Simulation summary

At the r2SCAN+rVV10 level, the (11-20) CrMo$_2$N$_4$V surface (#187) (4.1 Å thin film) (remark: doubtful) shows a D(E) averaged from about 0.2 eV below to about 0.2 eV above E$_F$ of 0.578 states/eV per atom.

At the r²SCAN level, the point defect Cd_Li in Rb2LiAs (#63) (on 1 of 8 sublattice sites) shows a computed widest DOS gap near the Fermi level E$_F$ of 0.912 eV and a computed gap between the highest occupied and lowest unoccupied levels of 0.000 eV.

At the optPBE-vdW level, the (110) surface of TiIrZn2 (F-43m) (6.5 Å film) (remark: doubtful: the cell's symmetry or starting geometry may have kept it from a lower structure) shows a vacuum work function of 4.59 eV.

At the GGA-PBEsol level, V$_\text{As}^{0}$ in As$_3$MgRh$_6$Si (#187) (33-atom simulation cell, with respect to the elemental phases) shows a formation energy E$_f$ of 2.60 eV.

According to vdW-DF-cx, a 2D sheet of Ga$_2$SSe (#8) (1-layer slab) (remark: doubtful) has an ionisation energy of 5.90 eV.

At the HSE level, the (001) CHf$_2$Zn surface (#63) (8.9 Å thin film) shows a vacuum work function of 4.00 eV.

At the r²SCAN level, the (100) RhTa surface (#51) (13.6 Å thin film) shows a D(E) averaged from about 0.2 eV below to about 0.2 eV above E$_F$ of 0.621 states/eV per atom.

At the PET-OMat-S+D3(BJ) (machine-learned potential) level, Ca$_6$GeSi$_3$Sr$_2$ (#6) shows a bulk elastic modulus of 37 GPa.

According to MEAM (force field), FePd4 (I4/m) has a frequency of the lowest Γ-point optical mode (negative values denote imaginary frequencies) of 123.7 cm⁻¹.

At the EV93 level, the (11-20) MgPb$_2$S$_2$Se surface (#156) (10.1 Å thin film) shows a computed band-gap energy of 1.25 eV.

At the OFR2 level, V$_\text{C}^{0}$ (next to 5 Hf and 1 Ta) in C$_7$Hf$_5$Ta$_2$ (#2) (28-atom simulation cell, with respect to the elemental phases) (remark: doubtful: it includes the strain energy of another functional's geometry) shows a formation energy E$_f$ of 1.68 eV.

According to SOGGA, Bi$_\text{Te}$ (site 1 of 2) in Hg$_5$S$_2$Te$_3$ (#22) (site fraction 1/9) has a ΔE$_{sub}$ of 1.13 eV.

At the HSE06+D3 level, a sheet of ScSCl (Pmmn) (3 layers) shows a cleavage energy of 0.19 J m-2.

According to r²SCAN, Zr2TiGe2 (P4/mbm) has a volume per atom of 18.5 Å³ per atom.

According to r²SCAN, the (110) surface of Nb2VW (Fm-3m) (4.5 Å film) has a surface energy γ of 2.60 J m-2.

According to GGA-PBEsol, Mn8V3FeAl4 (Pm-3m) (remark: doubtful) has a volume per atom of 11.7 Å³ per atom.

At the HSE03 level, a 2D sheet of S$_4$Se$_4$Ti$_3$Zr shows a conduction band minimum below the vacuum level of 5.30 eV.

According to GGA-PBEsol, Pb$_\text{Sn}$ in Cs$_2$SnTe$_4$Zn (#121) (site fraction 1/4) has a ΔE$_{sub}$ of 0.66 eV.

At the N12-SX level, the (010) CdS$_3$SeZn$_3$ surface (#8) (3.9 Å thin film) shows a computed direct gap E$_g$,dir of 3.909 eV.

According to GGA-PBEsol, S substituting for Br (11-fold site) in Hg2NBr (P63/mmc) (1 in 8) has a net spin magnetisation per cell of 1 μ_B and a maximum site-projected spin moment of 0.800 μ_B.

At the r2SCAN+D3(BJ)-ATM level, the (001) Bi$_4$Pt$_2$Rh surface (#12) (12.1 Å thin film) shows a vacuum work function of 4.25 eV.

According to r²SCAN, the (110) full-Heusler HfNi$_2$Sn surface (8.8 Å thin film) has a vacuum work function of 4.23 eV.

According to PBE0, Lu$_\text{Ba}$ (site 3 of 3) in 6H-Ba$_4$O$_9$Ta$_2$ (#176) (site fraction 1/8) has a computed widest DOS gap near the Fermi level E$_F$ of 3.401 eV, a computed gap between the highest occupied and lowest unoccupied levels of 2.236 eV, a net spin magnetisation per cell of 1 μ_B and a maximum site-projected spin moment of 0.381 μ_B.

At the r²SCAN level, the (11-20) AlC$_2$SbZr$_4$ surface (#187) (6.7 Å thin film) shows a vacuum work function of 3.34 eV.

According to rVV10, V$_\text{Sn}^{0}$ (site 1 of 2) in HfPtS$_8$Sn$_2$ (#156) (36-atom simulation cell, with respect to the elemental phases) has a formation energy E$_f$ of 2.97 eV.

According to GGA-PBEsol, the (100) Nb$_2$Pd surface (#69) (3.6 Å thin film) has a surface energy γ of 2.54 J m-2.

At the r²SCAN level, O$_\text{F}$ (site 2 of 6) in BaF$_{12}$Rh$_2$ (#2) (site fraction 1/24) shows a net spin magnetisation per cell of 9 μ_B and a maximum site-projected spin moment of 1.096 μ_B.

At the HSE level, Al$_\text{Mo}$ (next to 4 Se and 2 Te) in a sheet of Mo$_2$Se$_5$TeV (site fraction 1/6) (remark: doubtful: the moment doesn't fit the electron count, so bands are partly filled on this k-mesh) shows a computed gap between the highest occupied and lowest unoccupied levels of 0.000 eV, a net spin magnetisation per cell of 0.994 μ_B and a maximum site-projected spin moment of 1.371 μ_B.

According to DFT-LDA, the (010) surface of BaSrCdPBi (Cmc21) (17.0 Å film) has a vacuum work function of 2.68 eV.

According to r2SCAN+SOC, the (110) surface of NbW2Mo (Fm-3m) (6.7 Å film) has a vacuum work function of 4.73 eV.

At the r2SCAN+D3(BJ) level, PdNb2S3Se3 (Cm) shows a mean interlayer spacing ⟨d⟩ of 6.028 angstrom.

According to GGA-PBEsol, CuLa$_2$Si$_2$ (#12) (remark: without LO-TO splitting) has a highest Γ-point phonon frequency of 397 cm⁻¹.